Computed values

| Crystal | Symmetry | Case | Method | Remark | Theoretical band gap [eV] | experimental value |
|---|---|---|---|---|---|---|
| wurtzite InN | P63mc | - | PBEsol0 | - | 1.02 | band gap = 0.7 eV (approximate) |
| monoclinic ordered ZrSe$_{1.25}$S$_{0.75}$ | No. 8 | - | rev-vdW-DF2 | - | 0.16 | - |
| MgHg3S4 | Amm2 | on the lattice of MgCd3S4 | DFT-PBE | doubtful | 0.18 | - |
| monoclinic ordered Cd$_{0.5}$Zn$_{0.5}$WO$_4$ | No. 3 | - | DFT-PBE | - | 2.90 | - |